Simulation summary

With r2SCAN meta-GGA, we obtain for tetragonal Ti₂MnPdPt₂Al₂ in P4̄m2 a plasma frequency of 2.81 eV, a rms Fermi velocity of 2.89 ×10⁵ m/s, a resistivity times mean free path of 19.3 ×10⁻¹⁶ Ω m², a lowest plasma frequency of 2.75 eV, a highest plasma frequency of 2.91 eV and a resistivity times mean free path along best axis of 18.0 ×10⁻¹⁶ Ω m².
Calculations on monoclinic C₅H₁₀CuO₆ in P2₁ with r²SCAN+rVV10 yield a magnetisation of 0.065 T.
Calculations on orthorhombic holmium silver zirconium sulfide (HoAgZrS₄) in Imma with r²SCAN shifted to the HSE06 gap (remark: 4f levels left out) yield a calculated onset above band gap of 0.25 eV, an onset of direct absorption at 10 per μm of 2.95 eV, a direct absorption at 589 nm of 3.4 per μm and an efficiency of an ideal solar cell 0.5 μm thick by direct absorption of 24.1 %.
Calculations on hexagonal intermetallic Zr₅CuBi₃ in P6₃/mcm with r2SCAN meta-GGA yield a bulk modulus of 111 GPa.
Calculations on Ho(OH)S in P21/m with r2SCAN meta-GGA (remark: 4f levels left out) yield an energy above hull of 3 meV/atom and a density of 5.85 g/cm³.
With r²SCAN+rVV10, we obtain for orthorhombic silver gold telluride (AgAuTe₂) in Immm a unscreened plasma energy of free electrons of 3.27 eV, a least unscreened plasma energy over polarisations of 3.14 eV, a lowest plasmon of 14.02 eV, a sunlight absorbed by an opaque piece of 52 %, a daylight through a 10 nm film of 37 % and a width of hyperbolic range of 0.00 eV.
With r²SCAN+rVV10, we obtain for tetragonal Ba₂Ca₂Sb₂S in I4/mmm an elastic constant (C11) of 93.9 GPa, an elastic constant (C12) of 14.5 GPa, an elastic constant (C13) of 12.2 GPa, an elastic constant (C33) of 85.7 GPa, an elastic constant (C44) of 16.7 GPa and an elastic constant (C66) of 26.6 GPa.
With r²SCAN+U, we obtain for monoclinic potassium lead neptunium bromide (KPb₂NpBr₈) in P2/m a nearest neighbours (Np–Br) of 2.90 Å, a nearest neighbours (Pb–Br) of 2.95 Å and a nearest neighbours (K–Br) of 3.22 Å.
With HSE06 hybrid DFT, we obtain for Cu5O2(PO4)2 in P-1 a calculated least direct gap of 3.47 eV.
Calculations on hexagonal K₂BO₃ in P6₃/mmc with r2SCAN meta-GGA yield an electron effective mass of 7.60 m_e.
With r²SCAN with spin–orbit coupling, we obtain for monoclinic lithium bismuth manganese oxide (Li₃BiMnO₆) in C2 a magnetic anisotropy constant of 0.18 MJ/m³ and a magnetic anisotropy energy of 0.13 meV per magnetic atom.
With r2SCAN meta-GGA, we obtain for ScZr2AuN in P4/mmm a volume of 17.2 Å³/atom.